ωB97M-V/SMD//B3LYP-D4 with no outer waters predicts that aqueous [Co(C3H2O4)(OH)(H2O)3] (octahedral, singlet, ligand bound by 2 carboxyl O; ligand, in any protonation state: malonate) has a Wiberg bond order of the Co–O(carboxyl) bond of 0.44, a Co–hydroxido Wiberg BO of 0.59, a min. Co–O(aqua) Wiberg bond order (WBO) of 0.22 and a largest Wiberg index between cobalt and any aqua ligand of 0.27.